{"compound": "3C-SiC", "space_group": "No. 216", "system": "H_{C} defect", "method": "r2SCAN", "Bader charge on H for defect charge state q = +3 [e]": -0.57, "Bader charge on H for defect charge state q = +1 [e]": -0.80, "Bader charge on H for defect charge state q = 0 [e]": -0.81}
{"compound": "monoclinic As2Se3", "space_group": "No. 14", "system": "H_{Se} defect, 4e position, CN = 2 (As), average neighbour distance 2.41 Å", "method": "r²SCAN+rVV10", "Bader charge on H for defect charge state q = +1 [e]": -0.22, "Bader charge on H for defect charge state q = 0 [e]": -0.22, "Bader charge on H for defect charge state q = -1 [e]": -0.24}
{"compound": "TaN(001)/a-HfO2/TaN(001) stack with 4.8 excess O nm⁻² and an interstitial H", "system": "in the electrode, 3.2 Å from interface 1, 8.0×10¹³ cm⁻²", "method": "HSE06", "remark": "one site in one model", "Bader effective charge of the H atom (negative = electrons gained) [e]": -0.51}
{"compound": "wurtzite AlN", "system": "H_{N} defect", "method": "r2SCAN", "remark": "this charge state isn't settled; may be far off, from a poor partition", "Bader charge on H for defect charge state q = -2 [e]": -0.99}